We ran PBEsol on BiSnIn$_2$Cu (space group P3m1, #156) (lattice fixed to that of AuIn$_2$SnBi) and found that its lowest zone-centre optic mode frequency (negative when imaginary) is 44.76 cm-1.
We ran PBEsol on InCuPtHf (space group F$\bar{4}$3m, #216) and found that its lowest zone-centre optic mode frequency (negative when imaginary) is 96.46 cm-1, its electron-phonon interaction constant lambda is 0.547 and its mean free path l$_e$ of conduction electrons at room temperature is 3.911 nm.